Simulation summary

Calculations on a Zn atom (bonded to 5 O; 2.86 Å from the defect) at an O vacancy with one H 2.7 Å away (charge -1; as H on metal; the missing O was bonded to 1 In and 2 Zn; the metals nearest to the vacant site are Zn at 1.2 Å, Zn at 1.8 Å, In at 2.3 Å, Ga at 2.9 Å and Ga at 2.9 Å) in amorphous InGaZnO4 with r2SCAN (remark: such values missed their lab check; a learned potential made the glass; metals trap two of the electrons, and in HSE06 such forms are almost never as stable as charge +1) yield a quadrupole coupling C_Q of ⁶⁷Zn of -14.1 MHz and a field-gradient asymmetry η of 0.80.

With r²SCAN+rVV10, we obtain for the reaction Si-O + H2 → Si-H + H-O of one molecule with one Si-O bond in amorphous ZrSiO4 (at one 1.64 Å bond picked as typical, with the attacked Si bonded to 4 O, and the leaving O to 2 Si at an angle of 120° to the bond, in the product) (remark: a learned potential made the glass; other bonds change too) a distance from the attacked Si to the leaving O of 2.94 Å, a distance from the attacked Si to the molecule's attacking H of 1.46 Å, a distance from the molecule's attacking H to the transferred H of 2.75 Å and a distance from the leaving O to the transferred H of 0.96 Å.

Calculations on oxygen vacancy near the a-La2O3/a-SiO2 interface (mixed La/Si coordination (3 La, 1 Si), 0.8 Å inside a-La2O3 from interface 2, E_F at the top of the a-La2O3 valence band, μ set by molecular O2) with r2SCAN (remark: one site in one model; not checked against measurements) yield a formation energy (charge 0) of 5.89 eV.

With rev-vdW-DF2, we obtain for Mn5 cluster adsorbed on monolayer MoS2 (most stable cluster geometry obtained, surface reaction not included) (remark: the same calculation in r2SCAN+rVV10 missed its lab check; rests on an intact structure that is metastable against reacting with the surface) an energy to detach one atom as an isolated adatom of 1.14 eV.

Calculations on Si–Si bond cleavage in the SiGe cluster model SiF3-Si(SiH3)(GeH3)2 by OH⁻ in aqueous solution (3 additional explicit water molecules, 1 M etchant, associative mechanism) with PBE0-D3(BJ)/SMD//B3LYP-D4 (remark: this method missed its lab check) yield a Gibbs energy of the first intermediate relative to the separated reactants (adduct, 25 °C) of -64.0 kJ/mol, a Gibbs energy of the second transition state relative to the separated reactants (Si-Si breaks, 25 °C) of -21.1 kJ/mol, a Gibbs energy of the second intermediate relative to the separated reactants (with the bond broken and a new group on the center, 25 °C) of -34.8 kJ/mol, a Gibbs energy of the third intermediate relative to the separated reactants (with the bond broken and a new group on the center, 25 °C) of -27.3 kJ/mol, a Gibbs energy of the fourth transition state relative to the separated reactants (H transfer, 25 °C) of -24.9 kJ/mol and a Gibbs energy of the product complex relative to the separated reactants (25 °C) of -136.3 kJ/mol.

With r2SCAN, we obtain for an O atom (bonded to 1 In, 1 Ga and 1 Zn; 2.82 Å from the defect) at an O vacancy with one H 3.4 Å away (charge -1; as H on metal; the missing O was bonded to 2 In, 1 Ga and 1 Zn; the metals nearest to the vacant site are In at 1.9 Å, In at 1.9 Å, In at 2.5 Å, Zn at 2.5 Å and Ga at 3.3 Å) in amorphous In-Ga-Zn-O (In:Ga:Zn = 3:1:1) (remark: such values missed their lab check; a learned potential made the glass; metals trap two of the electrons, and in HSE06 such forms are almost never as stable as charge +1) a quadrupole coupling C_Q of ¹⁷O of 4.06 MHz and a field-gradient asymmetry η of 0.32.

With r²SCAN molecular dynamics, we obtain for the recoil ejection of H from the surface of Si0.5Ge0.5(100)-(2×1):H surface with one H bonded to each dimer atom (θ = 25° from the outward normal, φ random over open azimuths, highest atom H bound to the surface by 1 H-Ge bond, 1.22 nm² cell, T = 0 K) (remark: not checked against measurements; from the kinematics of one elastic head-on hit from behind, so not a sputtering threshold) a minimum He ion energy to give the threshold recoil of 5.21 eV, a minimum Ne ion energy to give the threshold recoil of 18.5 eV, a minimum Ar ion energy to give the threshold recoil of 34.9 eV, a minimum Kr ion energy to give the threshold recoil of 71.3 eV, a minimum Xe ion energy to give the threshold recoil of 111 eV and a minimum electron energy to give the threshold recoil of 1.54 keV.

With r2SCAN, we obtain for an O atom (bonded to 3 Ga; 2.03 Å from the defect) at an O vacancy (charge 0; the missing O was bonded to 3 Ga; nearest metals Ga at 1.4 Å, Ga at 1.7 Å, Ga at 2.3 Å, Ga at 3.3 Å and Ga at 3.4 Å) in amorphous Ga2O3 (remark: such values missed their lab check; a learned potential made the glass; includes a lasting rearrangement of the glass) a quadrupole coupling C_Q of ¹⁷O of 4.76 MHz and a field-gradient asymmetry η of 0.81.

Calculations on the band of the C-C stretch of CH3 bonded to C (mixed with the bend of CH bonded to two C and two Mo; C-C stretch of C bonded to three C and Mo; one mode per cell) at the reacting site after the step Pt(MeCp)Me3 → Pt(MeCp)Me2* + Me* on bare molybdenum (110) substrate (supercell cross-section 1.1 nm²) with PBEsol (remark: other bonds also changed, which the equation doesn't show; the product may have lower forms) yield a mean length of the stretching bonds of 1.495 Å.

Calculations on the Si primary knock-on atom (PKA) in SiC (P63mc, #186) (polytype 4H, PKA site: one of the inequivalent sites, coordination: 4 C, cell: 192 atoms, 0 K, recoil angle: ~3° to [000-1] and 68° to a bonded neighbor's direction, impact parameter: 0.2 Å to C at 3.1 Å along the recoil axis, recoil energy: 42.8 eV, one trajectory) with r²SCAN molecular dynamics yield a kinetic energy of the struck atom (at 37.72 fs) of 3.62 eV, a kinetic energy of the struck atom (at 54.44 fs) of 3.02 eV, a kinetic energy of the struck atom (at 81.97 fs) of 1.42 eV, a kinetic energy of the struck atom (at 122.39 fs) of 0.05 eV, a kinetic energy of the struck atom (at 185.06 fs) of 0.11 eV and a kinetic energy of the struck atom (at 275.85 fs) of 0.01 eV.

Calculations on the reaction Te-O + NH3 → Te-NH2 + H-O of one molecule with one Te-O bond in a-TeO2 (mean of representative bonds, n = 3) with rev-vdW-DF2 on r²SCAN+rVV10 geometries (remark: the same calculation in r2SCAN+rVV10 missed its lab check on reaction energies; a learned potential made the glass; many such bonds gave no path; at some sites the attacked bond doesn't fully break; at some sites the search may have missed a lower form) yield a reaction energy (from the free gas and the empty glass, negative if favourable) of 1.02 eV.

With harmonic transition-state theory on optB88-vdW//rev-vdW-DF2, we obtain for scission of surface-bound N2 to 2 surface-bound N atoms on the Si/Ti termination of Ti5Si3(0001) (remark: the same calculation in rev-vdW-DF2 missed its lab check on barriers; the program warned about an electronic state) a log10 of the forward rate constant in s⁻¹ (200 °C) of 6.5, a log10 of the forward rate constant in s⁻¹ (300 °C) of 7.7, a log10 of the forward rate constant in s⁻¹ (400 °C) of 8.5 and a log10 of the reaction probability per collision from the gas (300 °C) of 0.0.

With r²SCAN+rVV10//rev-vdW-DF2, we obtain for Co(CH3CH(CH3)NC(CH2)NCH(CH3)CH3)(iPr-amd) adsorbed on Co/Si-terminated CoSi2(110) (iPr-amd: N,N'-diisopropylacetamidinate) (remark: the same calculation in rev-vdW-DF2 missed its lab check) a formation energy (against Co(s), CH4(g), NH3(g) and H2(g)) of 14.26 eV.

Calculations on the aqueous oxidation of the Si-Sb bond of SiH2(OH)-SbH2 (a cluster model of antimony-doped silicon) by peracetic acid with HF (microsolvated by 3 additional waters, 1 M etchant with its components preassociated, oxidation in a single step) with PBE0-D3(BJ)/SMD//B3LYP-D4 (remark: this method missed its lab check) yield a Gibbs energy of the reactant complex relative to the separated reactants (25 °C) of 12.8 kJ/mol, a Gibbs energy of the transition state relative to the separated reactants (Si-O forms, Sb-O forms, Si-Sb breaks, O-O breaks and 5 H transfers, 25 °C) of 67.6 kJ/mol and a Gibbs energy of the product complex relative to the separated reactants (25 °C) of -415.2 kJ/mol.

Calculations on Rh(acac)3* → Rh(CH3C(O)CHC(CH2)O)(acac)2* + H* on CO-modified Rh(211) (CO coverage 5.6 nm⁻²) (1.78 nm² cell, acac: acetylacetonate) with r²SCAN+rVV10//rev-vdW-DF2 (remark: the same calculation in rev-vdW-DF2 missed its lab check on clean surfaces' barriers; the slab's lower magnetic state isn't used) yield an activation barrier from the adsorbed reactant of 0.46 eV and an energy of the transition state less that on the clean surface, both relative to the gas of 0.44 eV.

Calculations on an O atom (bonded to 2 In and 1 Ga; 3.36 Å from the defect) at an O vacancy holding two H (charge +2; as one H on metal and a hydroxyl; the missing O was bonded to 3 Ga; nearest metals Ga at 1.9 Å, Ga at 2.0 Å, Ga at 2.4 Å, In at 3.3 Å and Ga at 3.3 Å) in amorphous indium-gallium oxide (1:1 In:Ga) with LAK on r²SCAN geometries (remark: such values missed their lab check; a learned potential made the glass) yield a quadrupole coupling C_Q of ¹⁷O of 5.19 MHz.

Calculations on cleavage on the (211) plane of ScN (Fm-3m) (cut between atomic planes 0.92 Å apart, with Sc and N outermost on both sides) with PBEsol on rescaled r²SCAN geometries (remark: not checked against measurements) yield a rigid work of separation (both faces together, unrelaxed) of 9.17 J/m² and a peak traction (in rigid separation, estimated at r2SCAN's peak opening) of 52.1 GPa.

With rev-vdW-DF2, we obtain for BH3 adsorbed on Ru(0001) precovered with 6.9 Cl per nm² (1.02 nm² cell) a shortest bond from adsorbate B to surface Ru of 2.22 Å, a shortest bond from adsorbate H to surface Ru of 1.74 Å and a longest B-H bond length within the adsorbate of 1.37 Å.

With LAK on r²SCAN geometries, we obtain for an O atom (bonded to 4 In at 2.14 to 2.29 Å) in amorphous In-Ga-Zn-O (In:Ga:Zn = 10:1:1) (no defects, quench #5) (remark: such values missed their lab check; a learned potential made the glass; the sign means little, as η is near 1) a quadrupole coupling C_Q of ¹⁷O of -0.93 MHz.

With r²SCAN with semicore states, we obtain for an O atom (bonded to 3 In and 1 Ga at 1.88 to 2.37 Å) in amorphous In-Ga-Zn-O (In:Ga:Zn = 2:1:3) (no defects, quench #4) (remark: such values missed their lab check; a learned potential made the glass; the sign means little, as η is near 1) a quadrupole coupling C_Q of ¹⁷O of 2.11 MHz.

With PBEsol on HSE06 geometries, we obtain for a complex of zirconium replacing silicon and a fluorine interstitial defect (Zr_Si–F_i) in low quartz (SiO2) (charge 0, spin 1/2, about C1 symmetry, nucleus: Si with 4 O at 1.61 Å, 3.32 Å from the atom with the most spin) (remark: the isotropic part lacks core polarization) an isotropic ²⁹Si hyperfine coupling a of 2.96 MHz and an axial ²⁹Si hyperfine coupling b (A∥ = a + 2b) of -0.33 MHz.

Calculations on the aqueous equilibrium [Ba(C3H3O4)(H2O)8]⁺ ⇌ [Ba(C3H2O4)(H2O)6] + 2 H2O + H⁺ (ligand, in any protonation state: malonate) with ωB97M-V/SMD//B3LYP-D4 with 12 explicit outer waters (remark: this method missed its lab check; the method's mean absolute error on like measurements is 1.6 log units) yield a pKa at 25 °C of 6.0 and a standard Gibbs energy of reaction at 25 °C of 34.2 kJ/mol.

With ωB97M-V//ωB97X-D3(BJ), we obtain for the gas-phase dissociation Pd(NH2)(acac)⁻ → Pd(acac)⁻ + NH2 (acac: acetylacetonato) (remark: not checked against measurements) a dissociation energy at 0 K of 2.86 eV.

With r²SCAN+rVV10, we obtain for a C atom (bonded to 2 F and C) of intact adsorbed hexafluorobutadiene on clean (10-10) surface of AlN (adsorption density 1.08 nm⁻²) (remark: at best metastable, as a reacted form is lower) a shortest bond length C-F of 1.30 Å, a longest bond length C-F of 1.31 Å, a bond length C-C of 1.33 Å and a height above the adsorbate-free surface's top heavy atom of 3.4 Å.

With HSE06, we obtain for Hf on Y's site next to Hf on Y's site in cubic Y2O3 (Ia-3) (charge -1, spin 1/2, on the Y site with 6 O at a mean 2.28 Å and the Y site with 6 O at a mean 2.28 Å, about C1 symmetry, nucleus: Y with 6 O at 2.28 to 2.36 Å, 3.84 Å from the atom with the most spin) (remark: hardly checked against measurements for such a metal; the orbital term is left out, and may be large; the isotropic part lacks core polarization) a principal ⁸⁹Y hyperfine value (smallest in size) of -26.6 MHz, a principal ⁸⁹Y hyperfine value (middle in size) of -26.6 MHz and a principal ⁸⁹Y hyperfine value (largest in size) of -31.5 MHz.

With ωB97M-V//ωB97X-D3(BJ), we obtain for the gas-phase protolysis Ti(OH)3Cl + H2O → Ti(OH)4 + HCl a Eckart tunneling factor at the highest transition state (100 °C) of 1, a Eckart tunneling factor at the highest transition state (200 °C) of 1, a Eckart tunneling factor at the highest transition state (300 °C) of 1 and a Eckart tunneling factor at the highest transition state (400 °C) of 1.

With r²SCAN + one-dimensional multiphonon theory with HSE06 coupling, we obtain for nitrogen replacing oxygen (N_O) in bixbyite In2O3 (spin-polarized, total moment 1 μB at charge state +2 and 0 μB at charge state +1) (remark: one charge is never the lowest (negative U); other routes probably dominate; such values missed their lab check badly, and real capture can be far faster) a direct multiphonon capture cross-section at 300 K (electron capture at charge +2) of 1.3e-16 cm².

With HISS, we obtain for N on O's site near the interface of amorphous Al2O3 on amorphous In3GaZn2O8 (2.4 Å into the amorphous In3GaZn2O8 from interface 1) (remark: one site in one model; a metastable level in HSE06; the glass itself may hold the carrier; includes a wider rearrangement of the stack; the same calculation in HSE06 missed its lab check) a transition level above valence band of amorphous In3GaZn2O8 (+4/+3) of 2.62 eV and a transition level above valence band of amorphous In3GaZn2O8 (+2/+1) of 2.67 eV.

With TASK on r²SCAN+rVV10 geometries, we obtain for 2H-MoTe2 (P63/mmc) with Nb on 12.5% of the Mo sites (1.6×10²¹ cm⁻³) (bulk layered crystal, periodic array of neutral dopants, at the undoped r2SCAN+rVV10 lattice, no spin-orbit coupling) (remark: not checked against measurements) a magnetic moment per dopant of 0.43 μB, a magnetic moment on Nb of 0.04 μB and a magnetic moment on Nb's neighbors of -0.04 μB.

Calculations on reacted SiI4 (split into Si (on Co) and 4 × I (on Co)) on bare Co(0001) (coverage 1.19 per nm²) with r²SCAN on r²SCAN+rVV10 geometries (remark: other products may be lower) yield a work function with the adsorbate of 4.49 eV.

With r2SCAN, we obtain for vacancy-assisted iron migration in ZrN (Fm-3m, #225) (on the N sublattice, in a pair with one N vacancy) a Bader charge of Fe (at the transition state) of -1.42 e, a magnetic moment of Fe (at the transition state) of 0 μB, a relaxation volume (at the transition state) of 16.3 Å³, a shortest Fe-N distance (at the transition state) of 1.92 Å and a shortest Fe-Zr distance (at the transition state) of 2.32 Å.

Calculations on an extra Ir atom in amorphous Sc2O3 (charge +1, Fermi level at mid-gap, mean over cells' lowest sites) with DD-PBE0 on r²SCAN geometries (remark: not checked against measurements; a learned potential made the glass) yield a solution energy (against a free Ir atom) of -3.95 eV.